Sc3C [P63/mcm, hexagonal] was studied in DFT (PBEsol) (remark: without LO-TO splitting), where its ω_max(Γ) equals 676 cm⁻¹.

YTlSe2 [P63/mmc] was studied in DFT (r2SCAN) (remark: without LO-TO splitting), where its ω_max(Γ) equals 229 cm⁻¹.

HgZnSi2Bi4 [I-4, tetragonal] was studied in DFT (r2SCAN) (remark: without LO-TO splitting), where its ω_max(Γ) equals 300 cm⁻¹.

AgAuS2 [C2/m, monoclinic] was studied in DFT (r2SCAN) (remark: without LO-TO splitting), where its ω_max(Γ) equals 330 cm⁻¹.

Mn3Pb [P63/mmc, hexagonal] was studied in HISS (remark: doubtful; without LO-TO splitting), where its ω_max(Γ) equals 180 cm⁻¹.

Within SevenNet-0 (machine-learned potential), SrCaAu2Ga2 [P-3m1, trigonal] (+1.5% uniaxial strain along [1-100], other dimensions held) (remark: without LO-TO splitting) is found to have an ω_max(Γ) of 172 cm⁻¹.

Ta3NbMo2C6 [P3m1, trigonal] was studied in PET-OMAD-S (machine-learned potential) (remark: without LO-TO splitting), where its ω_max(Γ) equals 698 cm⁻¹.

CdSn3S4 [P4/mmm] (on the lattice of CdSn3Se4) was studied in DFT (PBEsol) (remark: without LO-TO splitting), where its ω_max(Γ) equals 219 cm⁻¹.

TaFe2In [Fm-3m, cubic] was studied in HSE12s (remark: without LO-TO splitting), where its ω_max(Γ) equals 295 cm⁻¹.

AuCu4 [I4/mmm, tetragonal] was studied in DFT (r2SCAN) (remark: without LO-TO splitting), where its ω_max(Γ) equals 228 cm⁻¹.

Within rev-vdW-DF2, MoPtAl2 [P4/mmm] (remark: without LO-TO splitting) is found to have an ω_max(Γ) of 357 cm⁻¹.

Within DFT (r2SCAN), Ba3SrGa4Si4 [P-6m2] (-0.75% uniaxial strain along [0001]) (remark: without LO-TO splitting) is found to have an ω_max(Γ) of 354 cm⁻¹.